Simulation summary

formula & space group & functional & remark & ΔE$_{mix}$ vs. P2/m Na$_2$AcYS$_4$ and P2/m Na$_2$AcYTe$_4$ [meV/atom] \\
\hline
Na2AcYTe2S2 & P2/m & DFT-PBEsol & doubtful: the cell and its end members may not have kept one structure & 74.31 \\